First-principles data

Calculations on a surface Hf atom (bonded to 6 O, and to Si of the adsorbate; 1.3 Å below the adsorbate-free surface's top heavy atom) beside reacted Si2H6 (split into SiH3 (on O) and SiH3 (on Hf)) on bare (-111) surface of monoclinic HfO2 (surface concentration Γ = 0.76 nm⁻²) with r²SCAN on r²SCAN+rVV10 geometries (remark: other products may be lower) yield a Bader charge on Hf in the ground state of 2.52 e and a Bader charge on core-ionised Hf, counting the hole's positive charge of 2.52 e.